First-principles data

Compound; Symmetry; Case; Functional; Remark; Isotropic hyperfine parameter a for ¹¹B [MHz]; Dipolar hyperfine coupling T of ¹¹B (A∥ = a_iso + 2T) [MHz]
C; Fd-3m; B on C's site next to O on C's site, charge -2, spin 1/2, about C1 symmetry, nucleus: B with 1 O at 1.44 Å and 3 C at 1.57 to 1.61 Å, part of the defect, 2.77 Å from the atom with the most spin; DFT-HSE06; in a test radical the isotropic part was over 25% off the all-electron value; -2.25; 1.19